{"formula": "diamond cubic Si", "case": "Ag_Si defect, charge -2, spin 1/2, about C1 symmetry, nucleus: Ag with 4 Si at 2.40 to 2.44 Å, part of the defect, 2.44 Å from the atom with the most spin", "xc": "r2SCAN on HSE06 geometries", "remark": "transition-metal guests' couplings missed their lab check; the orbital term is left out, and may be large", "¹⁰⁷Ag dipolar hyperfine coupling T (A∥ = a_iso + 2T) [MHz]": -15.9}
{"formula": "monoclinic GaInO₄Zn", "sg": "P2/m", "case": "Ag_Ga defect, Ga and Zn ordered in rows, charge +1, spin 1/2, about Cs symmetry, nucleus: Ag with 5 O at 1.97 to 2.25 Å, part of the defect, 2.25 Å from the atom with the most spin", "xc": "r2SCAN on HSE06 geometries", "remark": "transition-metal guests' couplings missed their lab check; the orbital term is left out, and may be large", "¹⁰⁷Ag dipolar hyperfine coupling T (A∥ = a_iso + 2T) [MHz]": -10.7}